Computed values

We ran DFT (r2SCAN) on Ru4Ge3Si (R3) and found that its calculated smallest direct gap is 0.31 eV.

When Li2CaSiO4 (I-42m, tetragonal) (temperature: 300) is calculated with Boltzmann equation in PET-MAD, on a structure that the potential relaxed and DFT didn't, the coherence fraction κC/κL at 300 K (MLIP, BTE) is 5.12 %, the four-phonon scattering fraction for heat-carrying phonons at 300 K (BTE, MLIP) is 11.9 %, the phonon MFP at 50% of cumulative κL at 300 K from the Boltzmann transport equation with an MLIP is 19.5 nm, the lattice thermal conductivity κa at 300 K (Boltzmann transport, ML potential) is 8.49 W/m·K, the MLIP-BTE κl ∥ b at 300 K is 8.49 W/m·K and the lattice thermal conductivity along [001] at 300 K obtained by solving the BTE with MLIP force constants is 5.37 W/m·K.

When ThCoSi (10-12) (P63/mmc, hexagonal) is calculated with DFT (r2SCAN), the surface energy is 1.36 J m-2.

When HgZn2SbI3 (Pmm2, orthorhombic) is calculated with r2SCAN+rVV10, the calculated Eg is 0.84 eV.